First-principles data

SrY5Se6 in C2/m, monoclinic / r2SCAN+rVV10 / daylight through a 10 nm film: 83 % / width of hyperbolic range: 0.00 eV / mean interband ε2 from 800 to 2500 nm: 8.6
BaSrNiGa in R3m, rhombohedral / r2SCAN+rVV10 / daylight through a 10 nm film: 47 % / width of hyperbolic range: 0.00 eV / mean interband ε2 from 800 to 2500 nm: 29
PrRh2Si2 in I4/mmm, tetragonal / r²SCAN / daylight through a 10 nm film: 35 % / width of hyperbolic range: 0.00 eV / mean interband ε2 from 800 to 2500 nm: 32
Sr2AuZn in Amm2, orthorhombic / r²SCAN / daylight through a 10 nm film: 53 % / width of hyperbolic range: 0.00 eV / mean interband ε2 from 800 to 2500 nm: 35
copper monoselenide (CuSe) in P6_3mc, hexagonal / r²SCAN / daylight through a 10 nm film: 86 % / width of hyperbolic range: 0.01 eV / mean interband ε2 from 800 to 2500 nm: 15
CaSc5Se6 in C2/m, monoclinic / r²SCAN / daylight through a 10 nm film: 85 % / width of hyperbolic range: 0.00 eV / mean interband ε2 from 800 to 2500 nm: 10
SrCa4Mg2 in Cmmm, orthorhombic / r²SCAN / daylight through a 10 nm film: 63 % / width of hyperbolic range: 0.00 eV / mean interband ε2 from 800 to 2500 nm: 24
CaAgBi2 in P4/nmm, tetragonal / r2SCAN+rVV10 / daylight through a 10 nm film: 58 % / width of hyperbolic range: 0.00 eV / mean interband ε2 from 800 to 2500 nm: 44
La5Se7 in C2/m, monoclinic / r2SCAN+rVV10 / daylight through a 10 nm film: 80 % / width of hyperbolic range: 0.34 eV / mean interband ε2 from 800 to 2500 nm: 2.9
Ba4RhI4 in C2/m, monoclinic / r2SCAN+rVV10 / daylight through a 10 nm film: 64 % / width of hyperbolic range: 0.44 eV / mean interband ε2 from 800 to 2500 nm: 2.5
Ca3Y5S8 in R-3m / r²SCAN / daylight through a 10 nm film: 87 % / width of hyperbolic range: 0.00 eV / mean interband ε2 from 800 to 2500 nm: 9.3